Simulation summary

Formula; System; Functional; Remark; Result
amorphous SiO2 with 4.1 OH per nm²; "surface O atom (bonded to Si, and to Si of the adsorbate; 0.3 Å below the adsorbate-free surface's top heavy atom; one of 2 alike) beside the adsorbed product of the step O-H* + O-Si(OEt)3* → (O)2Si(OEt)2* + EtOH (earlier: Si(OEt)4 binds at O-H and loses OEt as EtOH), coverage 0.69 per nm²"; r2SCAN on r2SCAN+rVV10 geometries; "one small patch, and a learned potential made the glass; the surface is metastable, as it has a lower form; the product may have lower forms"; "Bader charge of O (ground state) -1.61 e; Bader charge of O (with the core hole, counting its charge) -0.89 e; range of the initial-state O 1s shifts over the like atoms (highest less lowest) 0.28 eV"
180° domain wall of (010) orientation in Zr₀.₇₅Hf₀.₂₅O₂ in its polar orthorhombic Pca2_1 structure; with the tetragonal pattern kept and the polar layers in register, cations ordered with one Hf in each 12-atom cell; r²SCAN; not checked against measurements; "wall energy 319.2 mJ/m²; barrier for the whole wall to move one step (with oxygen staying in its cation tetrahedron) 30.8 mJ/m²; change in polarization across the wall (with oxygen staying in its cation tetrahedron) 103.6 μC/cm²"
gas-phase dissociation ZnMe(iPr) → Zn(iPr) + CH3; -; PBE0-D3(BJ)//ωB97X-D3(BJ); not checked against measurements; bond dissociation energy at 0 K 2.89 eV
adsorbate-free Cu(111) against model SiOCH (methylated a-SiO₂, 2.8 Si-bound CH₃ and 1.4 OH per square nanometre); "initial uptake of HfCl4 after the inhibitor acetylacetone (enol) (100 Pa; a layer with a one-molecule gap in each cell wherever it stays), at 10 Pa precursor"; transition-state theory on optB88-vdW//r2SCAN+rVV10 (no better than guessing on published processes); "r2SCAN+rVV10 missed its lab check on sticking probabilities; first steps on ideal surfaces, not a film's selectivity; one patch of a glass that a learned potential made; the limits are for a further step that takes 1 s or no time; the slab may have a lower form; this approach missed its lab check on selectivity; uptake on Cu(111) may be too high"; "lower limit of log10 of the uptake rate on Cu(111) over that on SiOCH (150 °C) -8.0; lower limit of log10 of the uptake rate on Cu(111) over that on SiOCH (250 °C) -9.0; lower limit of log10 of the uptake rate on Cu(111) over that on SiOCH (350 °C) -9.5; upper limit of log10 of the uptake rate on Cu(111) over that on SiOCH (150 °C) 0.1; upper limit of log10 of the uptake rate on Cu(111) over that on SiOCH (250 °C) 0.5; upper limit of log10 of the uptake rate on Cu(111) over that on SiOCH (350 °C) 1.0"
adsorbate-free m-HfO₂(001); etch step PF3(g) → F (on 2 Hf) + PF2 (on 1 Hf and 1 O) (PF3 breaking its P-F bond), 1.06 nm² slab cell; transition-state theory on HSE06-D3(BJ)//r2SCAN+rVV10; "not checked against measurements; the surface is metastable, as it has a lower form"; "log10 of the rate constant of crossing the barrier in s⁻¹ (from the adsorbed state, 25 °C) 11.4; log10 of the rate constant of crossing the barrier in s⁻¹ (from the adsorbed state, 250 °C) 11.7; log10 of the rate constant of crossing the barrier in s⁻¹ (from the adsorbed state, 600 °C) 11.9"
the reaction CH3C(CH2)N* → CH3C(CH)N* + H* on Mo(110); -; harmonic transition-state theory on r2SCAN+rVV10//rev-vdW-DF2; the same calculation in rev-vdW-DF2 missed its lab check on barriers; "log10 of the forward rate constant in s⁻¹ (200 °C) 9.3; log10 of the forward rate constant in s⁻¹ (300 °C) 10.0; log10 of the forward rate constant in s⁻¹ (400 °C) 10.5; log10 of the backward rate constant in s⁻¹ (300 °C, per site at unit coverages) 4.8"
Cu substituting for Al at the Σ9 (221)[1-10] symmetric tilt grain boundary in CsCl-type NiAl; 1.35 solute atoms per nm²; r²SCAN; "not checked against measurements; a lower structure may exist"; segregation energy from the same sort of site in bulk NiAl (negative if bound) (most stable site) -0.12 eV
interstitial O₂ molecule in a-InGaZnO of composition In:Ga:Zn = 10:1:1; site: beside a void, species at charge 0: triplet O₂, metal bonds: Zn at 2.32 Å for one O and none for the other, Fermi level: CBM, reference: O₂ gas; r²SCAN; "a learned potential made the glass; not checked against measurements, and a related check on crystals missed; without dispersion; one site in one model; in a larger cell the conduction band may take its electrons"; formation energy (charge -2) 0.18 eV